Computed values

Li2MgC (P6_3/mmc, #194) by r2SCAN meta-GGA => density 1.82 g/cc, atomization energy per atom 2.92 eV per atom, N(EF) 0.03 per eV per atom
CsTlO2 (C2/c, #15) by r2SCAN meta-GGA => density 6.90 g/cc, formation energy with respect to competing phases -15 meV atom⁻¹, atomization energy per atom 3.19 eV per atom
V2SiB2 (P6_3/mmc, #194) by r2SCAN meta-GGA => density 4.87 g/cc, formation energy with respect to competing phases 209 meV atom⁻¹, atomization energy per atom 5.82 eV per atom, N(EF) 0.45 per eV per atom
LiZrNF2 (P3m1, #156) by rev-vdW-DF2 => density 4.15 g/cc, formation energy with respect to competing phases 214 meV atom⁻¹